{"formula": "orthorhombic CsI4Tl3", "sg": "#65", "xc": "r²SCAN+rVV10", "mass per unit volume [g/cc]": 5.72, "formation energy ΔEcp relative to the most competing phases [meV per atom]": 43, "atomisation energy per atom [eV atom⁻¹]": 2.66}
{"formula": "monoclinic AsO (arsenic monoxide)", "sg": "#14", "xc": "r²SCAN", "mass per unit volume [g/cc]": 4.37, "atomisation energy per atom [eV atom⁻¹]": 3.70}
{"formula": "orthorhombic GeTi", "sg": "#62", "xc": "r²SCAN", "mass per unit volume [g/cc]": 6.28, "atomisation energy per atom [eV atom⁻¹]": 4.91, "D(EF) [per eV per atom]": 0.217, "lab value": "GeTi (orthorhombic, Pmm2): density = 5.86 g/cm³"}
{"formula": "BeP2O6", "sg": "Aea2", "xc": "r²SCAN+rVV10", "mass per unit volume [g/cc]": 2.04, "formation energy ΔEcp relative to the most competing phases [meV per atom]": 33, "atomisation energy per atom [eV atom⁻¹]": 5.62}
{"formula": "monoclinic Ge2IrTh2", "sg": "#12", "xc": "GGA-PBEsol", "mass per unit volume [g/cc]": 12.04, "D(EF) [per eV per atom]": 0.64}
{"formula": "demicheleite-(I) (bismuth sulfoiodide)", "xc": "r²SCAN+D4", "mass per unit volume [g/cc]": 6.48, "formation energy ΔEcp relative to the most competing phases [meV per atom]": -15, "lab value": "density = 6.6 g/cm³ (paraelectric phase I)"}
{"formula": "CaTeBrF", "sg": "P4/nmm", "xc": "r²SCAN+rVV10", "mass per unit volume [g/cc]": 4.60, "formation energy ΔEcp relative to the most competing phases [meV per atom]": 50, "atomisation energy per atom [eV atom⁻¹]": 4.22, "D(EF) [per eV per atom]": 0.10}
{"formula": "monoclinic Ga2Li2Se3Te", "sg": "#5", "xc": "r²SCAN+rVV10", "mass per unit volume [g/cc]": 4.39, "formation energy ΔEcp relative to the most competing phases [meV per atom]": 8, "atomisation energy per atom [eV atom⁻¹]": 3.44}
{"formula": "tetragonal LaOBr (lanthanum oxybromide)", "sg": "#129", "xc": "GGA-PBEsol", "mass per unit volume [g/cc]": 6.28, "lab value": "density = 6.11 g/cm³ (PbFCl type, X-ray density from lattice constants, X-ray diffraction)"}
{"formula": "rhombohedral Ba2BrN", "sg": "#166", "xc": "r²SCAN+rVV10", "mass per unit volume [g/cc]": 5.32, "formation energy ΔEcp relative to the most competing phases [meV per atom]": -52, "atomisation energy per atom [eV atom⁻¹]": 4.18}
{"formula": "monoclinic BaLiO4V", "sg": "#9", "xc": "r²SCAN", "mass per unit volume [g/cc]": 4.07, "formation energy ΔEcp relative to the most competing phases [meV per atom]": 26, "atomisation energy per atom [eV atom⁻¹]": 5.70}
{"formula": "rhombohedral F6HfHg", "sg": "#148", "xc": "r²SCAN", "mass per unit volume [g/cc]": 6.32, "formation energy ΔEcp relative to the most competing phases [meV per atom]": 44, "atomisation energy per atom [eV atom⁻¹]": 4.62}
{"formula": "Cs2Ni3S4", "sg": "P63/mmc", "xc": "r²SCAN+rVV10", "mass per unit volume [g/cc]": 4.33, "formation energy ΔEcp relative to the most competing phases [meV per atom]": -96, "atomisation energy per atom [eV atom⁻¹]": 4.08}
{"formula": "Sr2NBr", "sg": "R-3m", "xc": "r²SCAN+rVV10", "mass per unit volume [g/cc]": 4.63, "formation energy ΔEcp relative to the most competing phases [meV per atom]": -117, "atomisation energy per atom [eV atom⁻¹]": 4.11}
{"formula": "orthorhombic RuSiTc2V2", "sg": "#65", "xc": "GGA-PBEsol", "mass per unit volume [g/cc]": 9.10, "D(EF) [per eV per atom]": 0.32}
{"formula": "BaBr2", "sg": "P-3m1", "xc": "r²SCAN+rVV10", "mass per unit volume [g/cc]": 4.00, "formation energy ΔEcp relative to the most competing phases [meV per atom]": 151, "atomisation energy per atom [eV atom⁻¹]": 4.14, "lab value": "BaBr2 (Pnma): cohesive energy = 275.8 kcal/mol; BaBr2 (orthorhombic, Pnma): density = 4.78 g/cm³"}